First-principles data

| compound | symmetry | functional | calculated VBM–CBM gap [eV] |
|---|---|---|---|
| SrAl2HfO6 | #146 | HISS | 7.4 |